Formula	Space group	Method	Result
KLaSiC$_{4}$N$_{8}$	No. 18	DFT-r2SCAN	quadrupole coupling size (La) 23.3 MHz; highest NQR line (La) 4.77 MHz; field gradient Vzz (Si) -1.07 ×10²¹ V/m²; field gradient's asymmetry (Si) 0.37
cupric selenate (CuSeO$_{4}$)	No. 2	r2SCAN+U	nearest neighbours (Se–O) 1.64 Å; nearest neighbours (Cu–O) 1.91 Å
Tl$_{2}$NaBr$_{3}$	No. 71	r2SCAN+rVV10	mean electron mass 0.46 electron masses
Cs2HfSeS2	Cmcm	r2SCAN+rVV10	mean Bader basin volume (Cs) 38.5 Å³; mean Bader basin volume (Hf) 13.9 Å³; mean Bader basin volume (Se) 46.6 Å³; mean Bader basin volume (S) 32.1 Å³
AuCu$_{4}$	No. 12	DFT-r2SCAN	states at the Fermi level 0.26 per eV per atom
tricopper silicide (Cu$_{3}$Si)	No. 44	DFT-r2SCAN	plasma frequency 7.29 eV; rms Fermi velocity 9.97 ×10⁵ m/s; resistivity times mean free path 9.47 ×10⁻¹⁶ Ω m²; lowest plasma frequency 7.16 eV; highest plasma frequency 7.51 eV; resistivity times mean free path along best axis 8.68 ×10⁻¹⁶ Ω m²
MnAgSrTe$_{3}$	No. 11	DFT-HSE06	theoretical band gap 0.0 eV
IrRuZrY	No. 99	DFT-r2SCAN	electrons per atom (filled shells, Y 4d) 2.1; band centre from the Fermi level (filled shells, Y 4d) -2.66 eV; electrons per atom (filled shells, Zr 4d) 2.8; band centre from the Fermi level (filled shells, Zr 4d) -3.11 eV; electrons per atom (filled shells, Ru 4d) 7.4; band centre from the Fermi level (filled shells, Ru 4d) -2.30 eV
AcGaP$_{2}$O$_{8}$	No. 147	DFT-r2SCAN	mean Bader charge (Ga) 2.14 e; mean Bader charge (Ac) 2.42 e; mean Bader charge (P) 3.88 e; mean Bader charge (O) -1.54 e
Sr2MgZn2	P4/mbm	DFT-r2SCAN	nearest neighbours (Zn–Zn) 2.55 Å; nearest neighbours (Sr–Zn) 3.25 Å; nearest neighbours (Mg–Zn) 3.32 Å
CuLaON	No. 129	DFT-r2SCAN	net moment 0.2 μB per atom
AgNaK$_{2}$Se$_{2}$	No. 72	r2SCAN+SOC	r2SCAN gap with the coupling 1.69 eV
InPt$_{2}$ScSr	No. 119	DFT-r2SCAN	electrons per atom (filled shells, In 5p) 2.4; band centre from the Fermi level (filled shells, In 5p) -2.99 eV
Cu7Zn2	P-62m	DFT-r2SCAN	bulk modulus 147 GPa
KGa	Pnma	DFT-r2SCAN	elastic constant (C44) 1.6 GPa; elastic constant (C55) 9.2 GPa; elastic constant (C66) 4.4 GPa
KSrPmBr6	P-31c	r2SCAN+rVV10	energy of formation -2.2 eV per atom